DFT results

Calculations on the reaction O-[C2H6ClSi]* + Hf(NMe2)4 → O-Hf(NMe2)3* + [C2H6ClSi]NMe2 (Hf(NMe2)4 = tetrakis(dimethylamido)hafnium) at a full inhibitor layer of dichlorodimethylsilane (bound by SiMe2Cl2 + H* → SiC2H6Cl* + HCl; 3.3 per nm²), less one molecule per cell, on a-HfO2 with a surface OH coverage of 6.7 per nm² (1.19 nm² periodic slab model) with r2SCAN+rVV10 (remark: not checked against measurements; one patch of a glass that a learned potential made) yield an E(adsorbed products) − E(separated reactants) of 0.19 eV and a reaction energy between isolated reactants and isolated products of -0.62 eV.